Calculated properties

When a surface Hf atom (bonded to 6 O, and to C of the adsorbate; 1.5 Å below the adsorbate-free surface's top heavy atom) beside intact adsorbed 1,3-dimethylimidazol-2-ylidene on HfO$_{2}$($\bar{1}$11) (monoclinic, hydroxylated, 2.3 terminal OH nm⁻² + 2.3 bridging OH nm⁻²) (adsorbed at a surface density of 0.76 × 10¹⁴ per cm²) is calculated with r2SCAN on r2SCAN+rVV10 geometries, the net Bader charge of the hafnium atom in the ground state is 2.65 e and the Q$_{Bader}$ of Hf (final state, incl. core-hole charge) is 2.76 e.